[r²SCAN+D3(BJ)] trigonal Sr3Ta2TiO9 (P-3m1): formation enthalpy = -3.32 eV/atom
[DFT-LDA] monoclinic CoSCl (C2/m) (remark: doubtful: it includes the strain energy of another functional's geometry): formation enthalpy = -0.75 eV/atom
[DFT (PBEsol)] orthorhombic In3N2P (Cmc2_1): formation enthalpy = -0.03 eV/atom
[rVV10] tetragonal C4H12I2CuN20 (P4nc): formation enthalpy = 0.03 eV/atom
[RPA@r²SCAN] wurtzite MgS (remark: doubtful: it includes the strain energy of another functional's geometry): formation enthalpy = -1.79 eV/atom [lab value: MgS (Fm-3m): formation enthalpy -346 kJ/mol (298.15 K)]
[BEEF-vdW] tetragonal Sc4ZrZn5 (P4/mmm): formation enthalpy = -0.35 eV/atom
[DFT-LDA] Sr4Ag3Ga (Pmm2): formation enthalpy = -0.35 eV/atom
[r2SCAN meta-GGA] Hf2CrSi2 (C2/m) (remark: doubtful: it includes the strain energy of another functional's geometry): formation enthalpy = -0.63 eV/atom
[r2SCAN meta-GGA] tetragonal Mg2NaAlSe4 (I-42m): formation enthalpy = -1.33 eV/atom
[SCAN+rVV10] monoclinic Tl2Ti2O7 (C2/m): formation enthalpy = -2.17 eV/atom
[SCAN+rVV10] orthorhombic Ba2CdPBi (Cmc2_1) (remark: doubtful: it includes the strain energy of another functional's geometry): formation enthalpy = -0.95 eV/atom
[PBEsol+D3] rhombohedral Hg2Mg3Se5 (R3m) (remark: doubtful: it includes the strain energy of another functional's geometry): formation enthalpy = -0.82 eV/atom
[HSE06 hybrid DFT] Cs2SnCl4I2 (I4/mmm): formation enthalpy = -1.43 eV/atom
[DFT-LDA] hexagonal Ta3Zr3VBi2 (P-62m) (remark: doubtful: it includes the strain energy of another functional's geometry): formation enthalpy = -0.08 eV/atom
[PET-OMAD-S (machine-learned potential)] orthorhombic CuInTe2 (Pmn2_1): formation enthalpy = -0.17 eV/atom [lab value: CuInTe2 (I-42d): formation enthalpy -107.1 kJ/mol, or -0.2775 eV/atom]
[RPA@r²SCAN] tetragonal LaIrSiP (P4/nmm): formation enthalpy = -1.18 eV/atom
[r2SCAN meta-GGA] monoclinic Y2Sc3GaN6 (Pm): formation enthalpy = -1.73 eV/atom
[DFT (PBEsol)] Cu2ZnGeTe4 (Aem2): formation enthalpy = -0.11 eV/atom
[r2SCAN meta-GGA] orthorhombic VCr (Imma): formation enthalpy = 0.04 eV/atom
[LAK] tetragonal Zr2Fe2GeSb (I-42d), in the ferromagnetic phase (remark: doubtful: it includes the strain energy of another functional's geometry): formation enthalpy = -0.19 eV/atom
[LAK] tetragonal TaMoN (P4/nmm): formation enthalpy = -0.83 eV/atom
[DFT (PBEsol)] SrTa7O9 (P4/mmm): formation enthalpy = -2.36 eV/atom
[r2SCAN meta-GGA] VGaSe2 (R-3m): formation enthalpy = -0.48 eV/atom
[SevenNet-0 (machine-learned potential)] ScHfAu4Si2 (Amm2) (remark: doubtful: it relaxed to a cell whose proportions differ from the given one's by over 8%): formation enthalpy = -0.52 eV/atom
[DFT (PBEsol)] PtAu4Cu3 (Pmmm): formation enthalpy = -0.04 eV/atom
[HSE06 hybrid DFT] tetragonal CrMnAl2 (P4/mmm) (remark: doubtful): formation enthalpy = -0.10 eV/atom
[WC] trigonal KAg3ZnC6N6 (P312) (remark: doubtful: it includes the strain energy of another functional's geometry): formation enthalpy = 0.30 eV/atom
[rMS-RPBEl] trigonal ScTi3Bi2P2 (P3m1), P3m1-ordered, unlike-pair fraction 26% (remark: doubtful: it includes the strain energy of another functional's geometry): formation enthalpy = -0.84 eV/atom
[PET-OMat-S+D3(BJ) (machine-learned potential)] trigonal Ga4NP3 (P3m1): formation enthalpy = -0.28 eV/atom
[DFT-LDA] tetragonal V4Zn4Co (I4/mmm) (remark: doubtful: it includes the strain energy of another functional's geometry): formation enthalpy = -0.04 eV/atom
[AM05] tetragonal RuPt4Ni3 (I4/mmm) (remark: doubtful: it includes the strain energy of another functional's geometry): formation enthalpy = -0.02 eV/atom
[vdW-DF3-opt2] tetragonal Au2CdSnS4 (I-42m): formation enthalpy = -0.26 eV/atom